DFT results

RPBE+SOC gives Ge3S2Se (P-3m1) (remark: doubtful: it includes the strain energy of another functional's geometry) a heat of formation of -0.1 eV per atom.
LAK predicts that Au3Bi (Pmmn) (remark: doubtful: it includes the strain energy of another functional's geometry) has a heat of formation of 0.1 eV per atom.
DFT (PBE) gives SmMn4GeSi (Pnnm) a heat of formation of -0.4 eV per atom.
r2SCAN meta-GGA predicts that Sn2Cu3Ni3 (Pm) (remark: doubtful: it includes the strain energy of another functional's geometry) has a heat of formation of 0.0 eV per atom.